DFT-HSE06 run on 2H-MoTe2 [P63/mmc], Ge on Mo's site finished: shortest Ge–Te separation, defect charge -2 = 2.67 Å, off-centre displacement of the Ge atom at charge -2 = 0.87 Å
DD-RSH-CAM run on BiSbTe3 [P2/m], Ge(Sb), chemically ordered alloy finished: shortest Ge–Te separation, defect charge -1 = 2.88 Å, off-centre displacement of the Ge atom at charge -1 = 0.03 Å